First-principles data

PBEsol molecular dynamics run on adsorbate-free W(100), one impact of a neutral 15 eV He atom, incident along the normal, on a line that passes 1.45 Å from W at the top and 1.35 Å from W 1.5 Å below the top, slab at 0 K (remark: not checked against measurements; the slab relaxed to another structure in this functional; one trajectory, not a mean) finished: relaxed depth of the He that stays (below the host's highest atom, negative above it) = 8.2 Å, distance from the He that stays to the nearest W atom (after relaxing) = 1.84 Å, number of the slab's bonds left broken (between the atoms that remain, after relaxing) = 0.00